DFT results

We ran PBEsol + Boltzmann transport with a constant mean free path on Cs2Cu5Se4 (space group Cmcm) (r²SCAN geometry, a < c < b setting) (remark: not checked against measurements) and found that its relative resistivity change in a transverse magnetic field (orbital effect, averaged over three axes, B times mean free path of 100 T nm) is 2.9 %, its relative resistivity change in a transverse magnetic field (orbital effect, averaged over three axes, B times mean free path of 1000 T nm) is 75 %, its orbital contribution to the longitudinal magnetoresistance at Bλ = 100 T nm, averaged over x, y and z is 1.3 % and its orbital contribution to the longitudinal magnetoresistance at Bλ = 1000 T nm, averaged over x, y and z is 21 %.

We ran B2GP-PLYP-D3(BJ)//ωB97X-D3(BJ) on the polar dissociation of an isolated CoI(CO)2 molecule to CoI(CO)⁻ and CO⁺ by electron impact (remark: not checked against measurements) and found that its minimum energy thermochemically required for the reaction at 0 K is 13.60 eV.

We ran r²SCAN on the 36 In atoms in amorphous multicomponent oxide with In, Ga and Zn cations in a mole ratio of 2:1:1 (melt-quench model no. 6, without defects) (remark: not checked against measurements; a learned potential made the glass) and found that its initial-state In 1s core-level shift (CLS) from the mean binding energy of all In sites, averaged over the 14 with 5 O nearest neighbours is -0.03 eV and its initial-state In 1s core-level shift (CLS) from the mean binding energy of all In sites, averaged over the 21 with 6 O nearest neighbours is 0.01 eV.

We ran HSE06+D3(BJ)//r2SCAN+rVV10 on Ir 6-atom cluster on α-cristobalite SiO2(101) with 4.9 Cl per square nanometre (most favorable adsorption geometry found, cluster unreacted with the surface) (remark: the same calculation in r2SCAN+rVV10 missed its lab check; rests on an intact structure that is metastable against reacting with the surface; the program warned about an electronic state) and found that its binding energy per atom relative to isolated adatoms (positive = bound) is 2.14 eV, its binding energy per atom relative to free atoms (positive = bound) is 3.69 eV and its splitting energy into 4-atom + 2-atom adsorbed clusters is 4.32 eV.

We ran rev-vdW-DF2 on adsorbed cyclo-CH(SiH2)CHCHCHCH on hexagonal MoSi2(10-11) with Si termination and found that its largest C-C bond length inside the adsorbate is 1.55 Å.

We ran r2SCAN+rVV10 on a surface Ru atom (bonded to 9 Ru, and to 2 C of the adsorbate; 1.1 Å below the adsorbate-free surface's top heavy atom; one of 2 alike) beside intact adsorbed benzaldehyde on O-precovered Ru(0001) (0.25 ML, hcp sites, 2×2) (coverage = 0.99/nm2) (remark: a bond of the surface opens) and found that its smallest bond length d(Ru–Ru) is 2.62 Å, its largest bond length d(Ru–Ru) is 2.77 Å, its minimum Ru–C bond distance to the adsorbed species is 2.38 Å and its length of the longest ruthenium–carbon bond to the adsorbed species is 2.46 Å.

We ran RPBE//rev-vdW-DF2 on COOH(ads) → CO(ads) + OH(ads) on δ-Ni2Si(100) with Ni termination, axes b < a < c (remark: not checked against measurements) and found that its reaction energy E_rxn, non-interacting separate adsorbates is -1.03 eV.

We ran PBE0-D3(BJ)//ωB97X-D3(BJ) on GeCl4 + SiH3 → GeCl3 + SiH3Cl (abstraction, gas phase) and found that its ΔH of reaction at 298 K is -71.6 kJ mol⁻¹.

When an In atom (bonded to 5 O; 3.98 Å from the defect) at an O vacancy holding two H (charge 0; as two H on metals; the missing O was bonded to 4 In; nearest metals In at 2.1 Å, In at 2.2 Å, In at 2.6 Å, In at 2.6 Å and In at 3.5 Å) in amorphous InGaO_x (In/Ga = 2/1) is calculated with r²SCAN (remark: not checked against measurements; a learned potential made the glass; with the core hole its sign may differ), the initial-state ΔBE(In 1s) vs. the In mean in the defect-free film is 0.21 eV and the change in the atom's initial-state In 1s binding energy on introducing the defect is 0.28 eV.

We ran r2SCAN+rVV10 on single Re adatom on a free-standing h-BN monolayer containing a single N vacancy (remark: this method missed its lab check) and found that its energy of the Re atom at its global minimum site, bulk Re as reference is 2.41 eV, its transition-state energy for passing through the sheet, relative to bulk Re is 6.14 eV, its ΔE_min (ref. adatom on pristine sheet) is -5.33 eV and its ΔETS for passing through the sheet (ref. adatom on pristine sheet) is -1.60 eV.

When HF attack on cluster-modeled low-k organosilicate (Si(OSiH3)2(OH)-CH3) in water with Si-C bond rupture (with 3 extra explicit water molecules and 1 M etchant, via an associative route) is calculated with ωB97M-V/C-PCM//B3LYP-D4 (remark: this method missed its lab check), the maximum Gibbs energy rise from the reactants or any minimum to a later transition state at 25 °C is 175.9 kJ mol⁻¹ and the per-bond log10 TST rate (rate in s⁻¹) for 1 M etchant at T = 25 °C is -18.0.

We ran transition-state theory on ωB97M-V//r2SCAN+rVV10 on the reaction O-Zr(NMe2)3* → O-Zr(NMe2)(NMeCH2)* + HNMe2 (hydrogen transfer between ligands; following O-H* + Zr(NMe2)4 → O-Zr(NMe2)3* + HNMe2; the grafted Zr is bonded to two O of the surface) on hydroxylated monoclinic ZrO2(-111) with 4.5 bridging OH/nm² (1.33 nm² surface cell) (remark: not checked against measurements; the products lie above the transition state) and found that its log10 of the rate constant in s⁻¹ at 100 °C is -9.8, its log10 of the rate constant in s⁻¹ at 200 °C is -5.1, its log10 of the rate constant in s⁻¹ at 300 °C is -2.0 and its log10 of the rate constant in s⁻¹ at 400 °C is 0.2.